DFT results

Within B1WC, Cd4HgSe3Te2 (Cm) (+3% biaxial strain parallel to (100)) (remark: doubtful) is found to have a calculated smallest direct gap of 0.442 eV.
Cl8OPSb (Pnma) (at 0.5 GPa) was studied in r2SCAN+rVV10, where its calculated smallest direct gap equals 2.334 eV.
Br6HfRu (P-31m) was studied in TASK, where its calculated smallest direct gap equals 1.912 eV.
C32H34N2O2S2 (P-1) (at 3 GPa) was studied in mTASK, where its calculated smallest direct gap equals 1.312 eV.